Computed values

According to LDA, orthorhombic NiGe (Pnma) has a DOS within ~0.2 eV of EF of 0.292 states/eV per atom. At the SCAN level, Pb₂TaCGe₂ (P3m1, trigonal) (at a pressure of 1 GPa) shows a DOS within ~0.2 eV of EF of 0.422 states/eV per atom. At the TPSS level, Ta₂GeTe (Imm2, orthorhombic) (under biaxial strain of +1.5% in the (010) plane) shows a DOS within ~0.2 eV of EF of 0.246 states/eV per atom and an average electron speed at the Fermi level of 3.883 10⁵ m/s. According to PBE, Sn₄S₂SeTe (I4̄m2, tetragonal) (at the lattice parameters of Ge₄S₂SeTe) (remark: doubtful) has a DOS within ~0.2 eV of EF of 0.135 states/eV per atom. According to PBEsol, Ti₂Pb₂P₃F₃ (Pmmm, orthorhombic) has a DOS within ~0.2 eV of EF of 0.478 states/eV per atom. According to PBEsol, AlCuPt₂ (P4/mmm, tetragonal) (+1.5% strain applied along the [110] axis) has a DOS within ~0.2 eV of EF of 0.180 states/eV per atom, an average electron speed at the Fermi level of 6.236 10⁵ m/s, a strain energy of 2.176 meV per atom and a uniaxial stress (+ tensile, − compressive) of 3.418 GPa. At the PBE level, Al₂CuNiRu (I4mm, tetragonal) (at the lattice parameters of RuNiAgAl₂) shows a DOS within ~0.2 eV of EF of 0.568 states/eV per atom. According to GFN1-xTB (tight binding), a sheet of Mo3ReS8 (-1% biaxial strain in its plane) has a DOS within ~0.2 eV of EF of 0.309 states/eV per atom, a strain energy of 2.121 meV per atom and a mean normal membrane stress (tension positive) of -1.057 N/m. At the PBEsol level, WHfGe₂Si₂ (C2, monoclinic) shows a DOS within ~0.2 eV of EF of 0.334 states/eV per atom. According to PBE, a sheet of Hf2TaSe6 (+0.8% biaxial strain in its plane) has a DOS within ~0.2 eV of EF of 0.339 states/eV per atom, a strain energy of 1.091 meV per atom and a mean normal membrane stress (tension positive) of 0.670 N/m. At the PBEsol level, Nb₃HfN₄ (R3̄m, rhombohedral) (at a pressure of 6 GPa) shows a DOS within ~0.2 eV of EF of 0.385 states/eV per atom. At the PBE level, V₂CN (P4/mmm, tetragonal) (under biaxial strain of -2.4% in the (110) plane) shows a DOS within ~0.2 eV of EF of 0.640 states/eV per atom, an average electron speed at the Fermi level of 4.647 10⁵ m/s, a strain energy of 25.14 meV per atom and a half-trace of the in-plane stress tensor (compression negative) of -20.05 GPa. According to WC, Ni3Ag3Sn2 (Pm) has a DOS within ~0.2 eV of EF of 0.525 states/eV per atom. According to MS2, Mo (Im-3m) (at 4.5 GPa) has a DOS within ~0.2 eV of EF of 0.583 states/eV per atom and an average electron speed at the Fermi level of 8.296 10⁵ m/s. At the PBEsol level, SrZn2N2 (P2/m) shows a DOS within ~0.2 eV of EF of 0.209 states/eV per atom. According to optB88-vdW, ReSSe (P63mc) has a DOS within ~0.2 eV of EF of 0.939 states/eV per atom.